Calculated properties

1. Mg₁₅Mn (space group #187): r²SCAN electron occupation of the 3d subshell per manganese atom 5.6, centroid of the occupied Mn 3d PDOS (EF = 0) -3.57 eV